{"compound": "VN", "space_group": "P-6m2", "system": "Cr migration by the vacancy mechanism, on V's site, paired with a vacancy of V", "method": "r²SCAN", "Bader charge of Cr (in the lowest state) [e]": 1.27, "magnetic moment of Cr (in the lowest state) [μB]": 0, "relaxation volume (in the lowest state) [Å³]": -3.4, "shortest Cr-N distance (in the lowest state) [Å]": 1.97}
{"compound": "chromium interstitial in hydrogenated silicon nitride glass (SiN:H), 20 at.% hydrogen", "system": "charge 0, mean over cells", "method": "r²SCAN", "remark": "the glass is a bond-switching model; the guest binds to a flaw of the glass in some cells", "Bader charge of Cr (at the start of migration) [e]": 1.26, "net spin moment (at the start of migration) [μB]": 4, "distance from Cr to its nearest atom (at the start of migration) [Å]": 1.76, "strain energy of the glass (at the start of migration) [eV]": 5.09}
{"compound": "diniobium nitride", "space_group": "P3̄1m, #162", "system": "Cr diffusion by exchange with a vacancy, on Nb's site, paired with a vacancy of Nb", "method": "r²SCAN", "Bader charge of Cr (in the lowest state) [e]": 0.67, "magnetic moment of Cr (in the lowest state) [μB]": 2.45, "relaxation volume (in the lowest state) [Å³]": -7.6, "shortest Cr-N distance (in the lowest state) [Å]": 2.07}
{"compound": "RuAl", "space_group": "Pm-3m", "system": "Cr migration by the vacancy mechanism, on Al's site, paired with a vacancy of Al", "method": "r²SCAN", "remark": "in the lowest pair an atom of Ru has filled the Al vacancy and left its own site empty", "Bader charge of Cr (in the lowest state) [e]": 0.87, "magnetic moment of Cr (in the lowest state) [μB]": 2.21, "relaxation volume (in the lowest state) [Å³]": -1.6, "shortest Cr-Ru distance (in the lowest state) [Å]": 2.55, "shortest Cr-Al distance (in the lowest state) [Å]": 2.94}
{"compound": "TaSi2", "space_group": "P6222", "system": "Cr migration by the interstitial mechanism", "method": "r²SCAN", "Bader charge of Cr (in the lowest state) [e]": -0.59, "magnetic moment of Cr (in the lowest state) [μB]": 0, "relaxation volume (in the lowest state) [Å³]": 16.8, "shortest Cr-Si distance (in the lowest state) [Å]": 2.14, "shortest Cr-Ta distance (in the lowest state) [Å]": 2.59}
{"compound": "NH₂/NH-terminated β-Si₃N₄(0001) with 6.0 NH₂ nm⁻² and 6.0 NH nm⁻²", "system": "Cr atom (in C5CrO5; bonded to 5 C, and to N of the surface) of the adsorbed product of the step Cr(CO)6 → Cr(CO)5* + CO, coverage 0.67 per nm²", "method": "r2SCAN on r2SCAN+rVV10 geometries", "remark": "the product may have lower forms", "Bader charge of Cr (ground state) [e]": 1.24, "Bader charge of Cr (with the core hole, counting its charge) [e]": 1.04, "adsorbate's gain of Bader electrons with the core hole (which overstates the charge transfer)": 0.17}